r²SCAN run on gallium nitride, nitrogen–gallium divacancy (V_N–V_Ga), spin state with total moment 1 μB for defect charge +3 and 2 μB for defect charge +2 (remark: the spin is unsure; may be a broken-symmetry spin state; one charge would lose its carrier to a band; such barriers missed their lab check, and real ones can be far lower) finished: classical capture barrier from the configuration-coordinate curves (hole capture at charge +2) = 0.49 eV, Marcus capture barrier (hole capture at charge +2) = 0.49 eV
LC-ωPBE-D3(BJ)/SMD//B3LYP-D4 with no outer waters run on formation of [VF5(OH)]⁻ and H2O from [VOF4(H2O)]⁻ and HF in aqueous media (remark: not checked against measurements, and ωB97M-V/SMD's mean absolute error on binding constants is 8.1 log units) finished: log10 of the equilibrium constant at 25 °C = -17.7
r2SCAN+rVV10//rev-vdW-DF2 run on PF/Mo(110) (remark: the same calculation in rev-vdW-DF2 missed its lab check; some starts fell apart, so it may be short-lived) finished: formation energy (against HF(g), PH3(g) and H2(g)) = -2.87 eV
transition-state theory on rev-vdW-DF2//r2SCAN+rVV10 run on bare W(110), reaction HfCp(NMe2)3 → Hf(C5H5)(NMe2)2* + NMe2* (HfCp(NMe2)3 = (cyclopentadienyl)tris(dimethylamido)hafnium) at a full inhibitor layer of butanal (bound by butanal → C4H7O* + ½ H2; 4.0 per nm²), 1.48 nm² cell, gas at 10 Pa (remark: not checked against measurements; from a constrained structure, not a true saddle; the final products' energy is unknown; the inhibitors move aside, over an unknown barrier; with estimated vibrations) finished: log10 of the net rate per site in s⁻¹, ignoring competing reactions (150 °C) = -46.3, log10 of the net rate per site in s⁻¹, ignoring competing reactions (250 °C) = -38.8, log10 of the net rate per site in s⁻¹, ignoring competing reactions (350 °C) = -33.7
r²SCAN run on β-calcium (remark: not checked against measurements; the lattice has imaginary phonons at 295 K in one or more functionals) finished: Fermi surface area summed over both spins = 27.9 Å⁻², mean Fermi velocity = 5.27 ×10⁵ m/s, density of states at the Fermi level = 1.54 states/(eV atom)
RPBE run on ruthenium at the coincidence-lattice interface of copper (111) with the titanium-terminated (111) face of TiN, solute coverage 1 atom per 0.66 nm², 4:3 coincidence cell, 30° rotation, TiN strained -2.4% and -2.4% (remark: the same calculation in r2SCAN missed its lab check; an idealized interface, with no sites tried inside the TiN; the conductor would break within itself first) finished: Rice-Wang change in the work of separation per solute atom (negative if embrittling) (solute on the TiN fracture surface) = -0.02 eV
PBEsol run on monoclinic hafnia (P2_1/c, No. 14), Be-on-Hf substitution, relaxed off-site Be, interstitial–vacancy-like configuration, defect charge -2 finished: distance from Be to O (the nearest O among the neighbors of Be and of its starting site) = 1.54 Å, stretching force constant between Be and O (the nearest O among the neighbors of Be and of its starting site) = 12.2 eV/Å², distance from Be to O (the 2nd nearest O among the neighbors of Be and of its starting site) = 1.55 Å, stretching force constant between Be and O (the 2nd nearest O among the neighbors of Be and of its starting site) = 10.4 eV/Å², distance from Be to O (the 3rd nearest O among the neighbors of Be and of its starting site) = 1.59 Å, stretching force constant between Be and O (the 3rd nearest O among the neighbors of Be and of its starting site) = 8.0 eV/Å²
HSE06 run on missing O atom with H added, near the boundary of amorphous HfO2 on amorphous In2O3, depth in a-HfO2 = 2.0 Å, relative to interface 1 (remark: one site in one model; a lower structure may be missing; the passivant doesn't stay bonded at the defect; not checked against measurements) finished: passivation reaction energy (negative if exothermic) exchanging atoms with H2 molecules (Fermi level at mid-gap of amorphous In2O3) = -2.57 eV
r2SCAN-D4/SMD//B3LYP-D4 run on HF attack on a SiH(GeH3)(OH)-GeH3 cluster representing SiGe with Si–Ge bond rupture in aqueous medium, 3 added explicit waters, c(etchant) = 1 mol/L, along the associative path (remark: this method missed its lab check) finished: Gibbs energy of the reactant complex relative to the separated reactants (25 °C) = 12.7 kJ/mol, Gibbs energy of the first transition state relative to the separated reactants (Si-F forms and 2 H transfers, 25 °C) = 50.1 kJ/mol, Gibbs energy of the first intermediate relative to the separated reactants (adduct, 25 °C) = 47.5 kJ/mol, Gibbs energy of the second transition state relative to the separated reactants (Si-Ge breaks, 25 °C) = 66.6 kJ/mol, Gibbs energy of the second intermediate relative to the separated reactants (with the bond broken and a new group on the center, 25 °C) = 49.3 kJ/mol, Gibbs energy of the product complex relative to the separated reactants (25 °C) = -74.1 kJ/mol
rev-vdW-DF2//r2SCAN+rVV10 run on CuCl(110), ligand transfer Cl* + CF3COOH → CF3COO* + HCl, which hands CF3COO to a top Cu atom (originally bonded to 3 Cl), 1.60 nm² cell (remark: not checked against measurements; the ligand ends on another atom; the whole slab distorted, so it may not be the real surface) finished: reaction energy (from the separated reactants to the separated products) = 0.61 eV
HSE06 run on ordered Hf0.5Zr0.5O2 (Pc, No. 7), Ga-on-Hf substitution, polar orthorhombic phase, Hf and Zr in alternate (001) planes, charge -2, spin 1/2, about C1 symmetry, nucleus: Zr with 7 O at 2.01 to 2.29 Å, 3.46 Å from the atom with the most spin (remark: this charge is never the stable one; the isotropic part lacks core polarization) finished: axial ⁹¹Zr hyperfine coupling b (A∥ = a + 2b) = -0.61 MHz
r2SCAN+rVV10//rev-vdW-DF2 run on CCH2CH2CCCHCHC(ads) → CCH2CH2C(ads) + CCHCHC(ads) on Ir(111) (remark: not checked against measurements) finished: reaction energy (each species adsorbed separately) = -0.51 eV
r2SCAN+rVV10 run on SiMe3(OH) adsorbed on bare CoSi2(111), ending in a Si-Co-Si trilayer, intact molecule, surface coverage 0.91 nm^-2 finished: net Bader charge on the adsorbate = -0.07 e, work function change on adsorption = -1.39 eV
PBEsol (partly with r2SCAN force constants) + T-matrix and Boltzmann transport run on indium gallium zinc oxide (R3m, No. 160), As-on-Ga substitution, modeled as ordered, q = +2 defects at 1E20/cm³, 300 K, single-mode relaxation-time approximation, no phonon scattering by electrons or holes (remark: the same calculation in r2SCAN missed its lab check on dopants that give free carriers; the defect's scattering is probably a little low; the real, disordered material conducts heat much less well) finished: phonon frequency (below which 50% of the heat is carried) = 1.5 THz, phonon mean free path (below which 50% of the heat is carried) = 220 nm
RPBE//rev-vdW-DF2 run on conversion of Al(CH3CH(CH2)CH3)(acac)* to Al(acac)* plus CH3CH(CH2)CH3* on an Al3Sc(111) slab with a mixed Al/Sc top layer, acac: acetylacetonate finished: activation barrier from the adsorbed reactant = 0.63 eV
HSE06-D3(BJ)//r2SCAN+rVV10 run on hydroxylated (101) surface of α-cristobalite SiO2, 4.9 OH nm⁻², all single silanols, reaction O-MoCl4* + SiH4 → O-MoHCl3* + SiH3Cl (ligand swap with a co-reactant; following O-H* + MoCl5 → O-MoCl4* + HCl; the grafted Mo is bonded to one O of the surface), lateral cell area of 1.63 nm² (remark: not checked against measurements) finished: adsorption energy before reaction (negative if bound) = -0.19 eV, reaction energy (from the separated reactants to the separated products) = 0.00 eV, reaction energy (from the separated reactants to the adsorbed products, before desorption) = -0.48 eV, desorption energy of the gaseous product = 0.48 eV
scalar-relativistic r2SCAN run on Fe + Mo system (two neutral atoms in free space), lowest state found, positive when the dipole vector (− to +) points toward Mo finished: dipole moment (1.2 Å apart) = 0.56 D, dipole moment (1.3 Å apart) = 0.65 D, dipole moment (1.4 Å apart) = 0.76 D, dipole moment (1.5 Å apart) = 0.86 D, dipole moment (1.6 Å apart) = 0.92 D, dipole moment (1.8 Å apart) = 1.02 D
r2SCAN+rVV10 run on α-GeTe (R3m), Au on Ge's site finished: distance from the Au atom to its nearest neighbour, Te (charge -1) = 2.78 Å, displacement of the Au atom from the lattice site (charge -1) = 0.29 Å
LDA run on antipolar Pbca-HfO2 with 12.5% of the host cations replaced by scandium and 12.5% by tantalum, unstressed, disorder represented by a single Hf24Sc4Ta4O64 quasirandom cell (remark: not checked against measurements) finished: energy relative to the polar Pca21 phase = -18.5 meV per formula unit
HSE06 run on Rb5Cd2Tl11 (Amm2, No. 38), structure optimized with r2SCAN, axes chosen so that b > c > a (remark: it may really have a gap in this method) finished: product ρλ of resistivity and mean free path (constant mean free path, along a) = 23.1 ×10⁻¹⁶ Ω m², product ρλ of resistivity and mean free path (constant mean free path, along b) = 262 ×10⁻¹⁶ Ω m², product ρλ of resistivity and mean free path (constant mean free path, along c) = 525 ×10⁻¹⁶ Ω m², product ρλ of resistivity and mean free path (constant mean free path, from the conductivity's mean over directions) = 61.2 ×10⁻¹⁶ Ω m²
detailed balance with unit sticking on rev-vdW-DF2 run on CH2CO/Cu(111) (remark: this method missed its lab check on binding energies) finished: log10 of the desorption rate constant in s⁻¹ (200 °C) = 12.1, log10 of the desorption rate constant in s⁻¹ (300 °C) = 12.6, log10 of the desorption rate constant in s⁻¹ (400 °C) = 13.0
LAK on r2SCAN geometries run on amorphous In-Ga-Zn-O (In:Ga:Zn = 4:2:3), In atom (bonded to 5 O; 3.73 Å from the defect) at an O vacancy holding one H (charge +1; as H on metal; the missing O was bonded to 1 In, 1 Ga and 2 Zn; nearest metals Zn at 1.8 Å, Zn at 2.1 Å, In at 2.5 Å, Ga at 2.9 Å and Zn at 3.4 Å) (remark: such values missed their lab check, which had only other elements; a learned potential made the glass) finished: quadrupole coupling C_Q of ¹¹⁵In = 203 MHz
LDA run on calcium- and niobium-codoped wurtzite GaN, with 33.3% and 16.7% of cation sites occupied, respectively, unstressed, disorder represented by a single Ga24Ca16Nb8N48 quasirandom cell (remark: the same calculation in r2SCAN+rVV10 missed its lab check) finished: optical permittivity perpendicular to c = 6.74, optical permittivity along c = 6.93
LC-ωPBE-D3(BJ)/SMD//B3LYP-D4 run on the aqueous cleavage of the Si-N bond of SiF3-N(SiH3)2 (a cluster model of silicon nitride) by HF with H3PO4, 3 further explicit waters, etchant at 1 mol/L, its parts already together, an alternative to the lowest path found, associative path (remark: this method missed its lab check; ωB97M-V's Si-N barriers are far below those from measured etch rates) finished: Gibbs energy barrier at 25 °C (largest rise from the reactants or any minimum reached first) = 51.4 kJ/mol
optB88-vdW//r2SCAN+rVV10 run on pristine C54-TiSi2(001), reaction Mo(cht)(CO)3 → Mo(cht)(CO)2* + CO* (Mo(cht)(CO)3 = tricarbonyl(cycloheptatriene)molybdenum), slab cell with a surface area of 1.57 nm² (remark: r2SCAN+rVV10 missed its lab check on barriers; a lower, reacted state exists; a structure isn't fully relaxed; includes a rearrangement of the surface; its electronic state is in doubt; other bonds change too; the adsorbed molecule has a nearly broken bond; the slab has a lower form) finished: activation barrier (from the adsorbed state) = 0.28 eV
PBEsol run on 4-atom Pd cluster on the bare α-Al2O3(0001) surface, lowest-energy structure found, unreacted with the surface (remark: the same calculation in r2SCAN+rVV10 missed its lab check; the flat form isn't level) finished: binding energy per atom against isolated adatoms (positive if bound) = 1.08 eV, energy to detach one atom as an isolated adatom = 2.12 eV, energy per atom relative to the bulk metal = 1.66 eV, binding energy per atom against free atoms (positive if bound) = 2.78 eV, energy to split into adsorbed clusters of 2 and 2 atoms = 2.61 eV
ωB97X-D3(BJ) run on gaseous InBr2, name: indium dibromide finished: harmonic wavenumber (mode 1 of 3 in ascending order) = 60 cm-1, harmonic wavenumber (mode 2 of 3 in ascending order) = 231 cm-1, harmonic wavenumber (mode 3 of 3 in ascending order) = 272 cm-1
scalar-relativistic r2SCAN run on Se + Mo system (two neutral atoms in free space), energies in the center-of-mass system, classical scattering by the repulsive branch of the lowest state identified (remark: not checked against measurements) finished: momentum-transfer cross section (at 100 eV) = 4.60 Å², momentum-transfer cross section (at 300 eV) = 2.88 Å², momentum-transfer cross section (at 1000 eV) = 1.53 Å², momentum-transfer cross section (at 3000 eV) = 0.816 Å²
ωB97M-V//ωB97X-D3(BJ) run on gaseous Co(tBu-dad), name: (1,4-di-tert-butyl-1,4-diazabutadiene)cobalt (remark: a ground state's spin is unsure; spin-contaminated) finished: change in the cation's energy on relaxing from the neutral's geometry = -0.39 eV
ωB97M-V/SMD//B3LYP-D4 run on Ge–Ge bond scission by OH⁻ in water for the germanium model cluster GeH2(GeH3)–GeH3, 3 more waters included explicitly, 1 mol dm⁻³ etchant, proceeds directly with no adduct (remark: this method missed its lab check; ωB97M-V's barriers for Ge and SiGe are far above those from measured etch rates) finished: Gibbs energy barrier at 25 °C (largest rise from the reactants or any minimum reached first) = 110.6 kJ/mol, log10 of the Eyring rate per bond in s⁻¹ (25 °C, 1 mol/L of etchant) = -6.6, log10 of the second-order Eyring rate constant per bond in L mol⁻¹ s⁻¹ (25 °C, dilute limit) = -6.6
PBEsol run on polar orthorhombic (Pca21) ZrO2 with Si on 3.12% of the cation sites, fully relaxed, one Zr31SiO64 SQS, uniform switching through the tetragonal P4_2/nmc structure (remark: the same calculation in r2SCAN+rVV10 missed its lab check; real films switch at far lower fields) finished: intrinsic coercive field from the path's steepest slope (forward) = 7.3 MV/cm, intrinsic coercive field from the path's steepest slope (backward) = 7.2 MV/cm
r²SCAN run on InAs (F-43m), coherent twin boundary on (111), a rotation twin, under 2% tensile biaxial strain in the plane, repeated every 35 Å (remark: not checked against measurements) finished: calculated band gap without the fault = 0.204 eV